When a Ga atom (bonded to 5 O; 3.69 Å from the defect) at an O vacancy (charge 0; the missing O was bonded to 3 In and 1 Ga; nearest metals In at 1.5 Å, In at 2.1 Å, Ga at 2.5 Å, In at 2.8 Å and Ga at 3.5 Å) in amorphous InGaZnO4 is calculated with HSE06 on r2SCAN geometries (remark: such values missed their lab check; a learned potential made the glass), the ⁷¹Ga C_Q is -17.1 MHz.